With rev-vdW-DF2, we obtain for Al(CH2CHCH2)(CH3) on Al/Rh-terminated RhAl(110) a minimum adsorbate–surface Al–Rh distance of 2.53 Å, a minimum Al(ads)-Al(surf) bond distance of 2.61 Å, a minimum adsorbate–surface C–Al distance of 2.36 Å, a minimum adsorbate–surface C–Rh distance of 2.22 Å, a max. Al-C bond length (adsorbate) of 2.21 Å and a d_max(C-C) within the adsorbate of 1.50 Å.